Computed values

Q: What does r2SCAN+D3(BJ) give for a sheet of ordered InTe0.5Se0.5 (space group Cm) (2-layer stack)?
A: The avg. NN distance rNN is 2.700 Å, the vertical distance between the top and bottom atoms is 14.48 Å and the average interlayer distance d is 8.768 Å.

Q: What does PBE give for ordered CoSi0.25Ge0.75 (space group R3)?
A: The maximum zone-centre vibrational frequency of the computational cell is 380.8 cm⁻¹ and the formation energy referenced to the P213 phases of CoSi and CoGe is 18.46 meV/atom.

Task: estimate the r2SCAN result for a neutral C vacancy defect (v_C) in Sc2CO (space group R-3m) (simulation box of 28 atoms).
Answer: average outward movement of the atoms coordinating the defect site 0.096 Å and maximum atomic displacement in the host lattice 0.097 Å

Task: estimate the PBE result for an In dopant on a Ga site (In_Ga) in ordered Ga0.4Al0.6 (space group C2/m) (substituted fraction x = 1/12).
Answer: unit cell dimension a 9.446 Å, b lattice parameter 2.975 Å, unit-cell edge length c 7.230 Å, mean dopant-site bond length (CN = 12) 2.998 Å and volumetric strain based on volume per atom 1.887 %